DFT results

4H-SiC (P63mc), Hg on Si's site, 4H polytype, charge +1, spin 3/2, on the hexagonal site of Si, about C3v symmetry, nucleus: Si with 4 C at 1.88 to 1.89 Å, 3.36 Å from the atom with the most spin, mean of 3 alike by PBEsol on HSE06 geometries → Voronoi spin population of the atom 0.000 electrons
TiRu (Pm-3m), vacancy-assisted rhenium migration, Ru-site substitutional–vacancy pair, vacancy also on the Ru site by PBEsol on r²SCAN geometries (remark: the same calculation in r2SCAN missed its lab check) → extrinsic diffusion activation energy (fixed vacancy concentration) 4.45 eV
monoclinic ZrO2 (P21/c), Sc on Zr's site next to Ta on Zr's site, charge -1, spin 1/2, about C1 symmetry, nucleus: O with 1 Ta at 2.02 Å and 2 Zr at 2.09 to 2.15 Å, 2.02 Å from the atom with the most spin by HSE06 → ¹⁷O A-tensor eigenvalue of smallest magnitude -1.09 MHz, ¹⁷O principal hyperfine coupling constant (middle by magnitude) 5.96 MHz, principal component of A(¹⁷O) with the largest absolute value 8.13 MHz, core contribution to the ¹⁷O Fermi contact term 0.03 MHz
short-circuited Au/PbZr0.5Ti0.5O3/Au heterostructure (tetragonal P4mm film, all layers (001)-oriented), 16 cation planes thick, ending in (Zr,Ti)O2 below and PbO above, ordered alloy, fcc Au strained to fit the film, abrupt single-domain model, polarized toward the top interface by TASK on r²SCAN+rVV10 geometries (remark: not checked against measurements; sensitive to the k-mesh) → E_z in the film (+z along the out-of-plane polarization) -4.1 MV/cm
isolated slab of 6 cation layers cleaved from bulk rutile TiO2 (P42/mnm) along the (110) plane, 2×1 supercell, non-passivated, 2 N_O and 1 V_O in each 38 Å² cell, dopants placed in the second cation layer by r²SCAN+rVV10 (remark: not checked against measurements; the k-mesh can miss a band edge) → depth of the valence band maximum below the vacuum level of the face near the dopants 6.50 eV, VBM depth below the far-side vacuum level 7.52 eV, surface electron affinity on the side of the slab closer to the dopants 4.68 eV, electron affinity E_ea of the film face away from the dopants 5.69 eV, calculated energy gap (counting any surface states) 1.82 eV
amorphous InGaZnO4 with an amorphous Al2O3 overlayer, O vacancy with added N (charge +5; 1.8 Å into the amorphous Al2O3 from the interface; nearest its centre are N at 0.0 Å, O at 1.2 Å and O at 1.2 Å) in a stack by PBEsol on HSE06 geometries (remark: atoms' shifts narrowly missed their lab check; one small model of the interface; includes a wider rearrangement of the stack; an unsure alignment; atoms move off their sites) → initial-state contribution to the defect-induced O 1s binding-energy shift ΔE_B of an individual atom 1.2 Å from the defect center (algebraically lower of 2 distinct shifts at that distance) 4.07 eV, defect-induced O 1s XPS binding energy shift in the initial-state approximation for the one atom of the higher-valued of 2 types located 1.2 Å from the center of the defect 4.52 eV, In 3d ΔBE due to the defect (initial state, single atom, r = 2.3 Å from the defect centre) 1.17 eV, Al 2p ΔBE due to the defect (initial state, single atom, r = 2.7 Å from the defect centre) 1.56 eV, Al 2p ΔBE due to the defect (initial state, single atom, r = 2.8 Å from the defect centre) 1.00 eV, O 1s ΔBE due to the defect (initial state, single atom, r = 2.8 Å from the defect centre) 1.02 eV
N2H4 on clean InP(110), intact molecule, surface coverage 0.68 nm^-2 by RPBE-D3//r²SCAN+rVV10 (remark: the same calculation in r2SCAN+rVV10 missed its lab check) → adsorbate binding energy E_b (more negative = stronger binding) -1.12 eV
β-Ga2O3, sulfur-vacancy pair (S_O–V_O), ground-state configuration in each charge state by DD-r²SCAN (remark: the pair may not be bound; not checked against measurements) → relaxation volume (charge state +4, electron reservoir at the VBM) 15.1 Å^3, relaxation volume for q = +4, E_F at the CBM 43.8 Å^3, dΔE_f/dε for (001) in-plane biaxial strain (positive in tension), q = +4, ε_F = 0 at the VBM -59 meV/%, ∂E_form/∂ε for [100] uniaxial loading with free lateral relaxation, tensile strain positive, charge +4, Fermi energy at the VBM 53 meV/%